(101)-oriented α-cristobalite SiO2 with 4.9 × 10¹⁴ surface Cl atoms/cm², O atom (bonded to Si and Cl of the surface) of reacted atomic O (turned into ClO (with Cl from the slab, on Si)), surface coverage 0.61 nm⁻²
functional: HSE06 ΔSCF on r2SCAN+rVV10 geometries
remark: its lab check passed, but had no case like this; other products may be lower; less sure, as electrons probably drifted into a level that the hole pulls down
O 1s BE (vs. E_vac of the adsorbate-free surface, one-point calibration to experiment): 539.35 eV
oxygen 1s core-electron binding energy shift (ΔCEBE) from the same level in the substrate: 0.93 eV

amorphous InGaZnO4, O atom (neighbours Ga at 1.90 Å (which has 4 O), Zn at 2.14 Å (4 O), In at 2.18 Å (4 O), Zn at 2.22 Å (4 O); 2.51 Å from the defect) at an O vacancy (charge +2; the missing O was bonded to 1 Ga and 3 Zn; nearest metals Zn at 2.1 Å, Zn at 2.1 Å, Ga at 2.1 Å, Zn at 2.3 Å and Ga at 3.1 Å)
functional: r2SCAN with a full core hole
remark: such values missed their lab check; a learned potential made the glass
O K-edge absorption onset shift relative to the same atom without the defect: 0.15 eV
shift of the intensity-weighted mean energy of the O K-edge absorption vs. the same atom with the defect absent: -0.41 eV

a-InGaZnO (In:Ga:Zn = 1:3:6), Zn atom (bonded to 5 O; to 4 O without the defect; 3.76 Å from the defect) at interstitial H (charge -1; as H on metal; nearest metals Ga at 1.6 Å, Zn at 1.9 Å, Zn at 2.6 Å, Ga at 2.7 Å and Ga at 3.1 Å)
functional: HSE06 on r2SCAN geometries
remark: such values missed their lab check; a learned potential made the glass; usually not the lowest form at this charge
⁶⁷Zn NQCC (C_Q): 23.9 MHz

the reaction Ti(C6H6)2(g) + 2 SiH3N(CH3)2(g) → TiSi2(s) + 2 C6H6(g) + 2 CH3NCH2(g) + 4 H2(g)
functional: RPBE//rev-vdW-DF2
remark: this method missed its lab check, putting depositions too far uphill
electronic energy of reaction: 0.36 eV
Gibbs free energy of reaction at 200 °C and 1 bar partial pressure of each gas: -3.01 eV
Gibbs free energy of reaction at 300 °C and 1 bar partial pressure of each gas: -3.62 eV
Gibbs free energy of reaction at 400 °C and 1 bar partial pressure of each gas: -4.23 eV

bare Mo(110), tricarbonyl(trimethylenemethane)ruthenium adsorbed on a full inhibitor layer of pyridine (bound by pyridine → C5H4N* + ½ H2; 4.6 per nm²), less one molecule per cell,, 1.54 nm² cell
functional: transition-state theory on optB88-vdW//r2SCAN+rVV10
remark: not checked against measurements; with estimated vibrations
Arrhenius parameter Ea of molecular desorption at 250 °C: 0.53 eV
decadic logarithm of the molecular desorption rate constant in s⁻¹ at 150 °C: 11.2
decadic logarithm of the molecular desorption rate constant in s⁻¹ at 250 °C: 12.5

the reaction CH3CH(CH3)OH* → CH3CH(CH2)OH* + H* on Ru(0001) precovered with 1.9 (EtCp) per nm², 1.59 nm² cell
functional: rev-vdW-DF2
remark: this method missed its lab check on clean surfaces' barriers
forward activation barrier from the adsorbed reactant: 0.89 eV

(0001)-oriented wurtzite GaN between short-circuited (110)-oriented RuAl electrodes, 8 cation layers thick, CsCl-type RuAl strained to match the film, single domain with abrupt interfaces, layers numbered along the polarization direction
functional: r2SCAN+rVV10
remark: not checked against measurements; the electrode is strained by up to 7.6%
mean QTAIM charge of the cations in cation plane 1: 1.59 e
mean QTAIM charge of the cations in cation plane 2: 1.62 e
mean QTAIM charge of the cations in cation plane 3: 1.62 e
mean QTAIM charge of the cations in cation plane 4: 1.62 e
mean QTAIM charge of the cations in cation plane 5: 1.62 e
mean QTAIM charge of the cations in cation plane 6: 1.62 e

AlH3Cl on Al/Co-terminated CoAl(110)
functional: r2SCAN+rVV10//rev-vdW-DF2
remark: the same calculation in rev-vdW-DF2 missed its lab check; the slab's lower magnetic state isn't used
E_form (ref. Al(s), HCl(g), H2(g)): -4.01 eV

non-crystalline Al2O3 with 7.2 surface OH groups per square nanometer, SiH4 adsorbed, surface cell area 1.11 nm²
functional: r2SCAN+rVV10
remark: includes a surface proton's move; one patch of a glass that a learned potential made; the slab has a lower form
adsorption-induced dipole moment per cell, positive if its positive end points away from the surface: -0.01 e Å
ZPVE contribution to the adsorption energy: 0.07 eV
ΔS_ads^harm at 250 °C, 1 bar: -121 J/(mol K)

Si(110) with a full top-site H termination (one H per top Si atom) after adsorbing 0.8 HCl per nm², removal of one surface atom as SiCl(g), 1.25 nm² supercell
functional: r2SCAN+rVV10
remark: not checked against measurements; a rebuilt layer, which a real surface needn't reach; an upper bound
ΔE_removal at the most favorable site found, with any ligands drawn from the surface: 5.74 eV

β-silicon nitride, Cr incorporated on the Si sublattice, N↑ − N↓ equivalent to 1 μB at q = +1 and 2 μB at q = 0
functional: HSE06
remark: such energies were too low in their lab check
vertical emission energy for radiative electron capture at charge state +1: 4.56 eV
vertical photoionization energy for hole emission from charge state +1: 1.21 eV

the aqueous cleavage of the Ge-H bond of GeH(GeH3)2-H (a cluster model of germanium) by HF with acetic acid, 3 further explicit waters, etchant at 1 mol/L, its parts already together, direct path with no adduct
functional: PBE0-D3(BJ)/SMD//B3LYP-D4
remark: this method missed its lab check
complexation free energy at 25 °C (reactant complex minus separated reactants): 20.0 kJ mol⁻¹
relative Gibbs free energy of the TS for Ge–F formation, Ge–H cleavage and 5 H transfers at 25 °C (separated reactants = 0): 130.2 kJ mol⁻¹
product-complex free energy at 25 °C, referenced to the free reactants: 31.0 kJ mol⁻¹

wurtzite gallium nitride, N monovacancy neighboring Mg incorporated on the Ga sublattice, charge 0, atom: N with 3 Ga at 1.91 to 1.93 Å and 1 Mg at 2.00 Å, 2.0 Å from the defect
functional: HSE06 ΔSCF on r2SCAN geometries
remark: such values missed their lab check
N 1s binding energy shift with respect to the pristine bulk: -0.62 eV